Q: What does DFT-PBEsol give for Au₅AgCo (R3m)?
A: The electronic density of states near the Fermi level (within about 0.2 eV) is 0.584 states/eV per atom, the near-EF spin polarization is -52.49 % and the maximum local spin moment is 1.856 Bohr magnetons.

Q: What does DFT (r2SCAN) give for Ga₂NSb (P3m1) (at 10 GPa) (remark: without LO-TO splitting)?
A: The top zone-centre optical mode is 616 cm⁻¹.

Q: What does DFT (LDA) give for Na2AlH5 (P4/mmm) (+2.4% biaxial strain in the (110) plane)?
A: The calculated VBM–CBM gap is 1.34 eV.

Task: estimate the Stillinger-Weber (force field) result for Zn5S2SeTe2 (Cm).
Answer: atomic volume 23.9 A^3/atom